Simulation summary

According to detailed balance with unit sticking on rev-vdW-DF2, CH$_2$CHNH$_2$* on Al-terminated Ni$_2$Al$_3$(10-11) (remark: this method missed its lab check on binding energies) has a lg(k$_{des}$/s⁻¹) at T = 200 °C of -5.3, a lg(k$_{des}$/s⁻¹) at T = 300 °C of -1.2 and a lg(k$_{des}$/s⁻¹) at T = 400 °C of 1.7. According to detailed balance with unit sticking on rev-vdW-DF2, AlH2(Me-amd) adsorbed on Al-terminated θ-CuAl2(001) (Me-amd: N,N'-dimethylacetamidinate) (remark: this method missed its lab check on binding energies) has a lg(k$_{des}$/s⁻¹) at T = 200 °C of -1.7 and a lg(k$_{des}$/s⁻¹) at T = 300 °C of 2.3.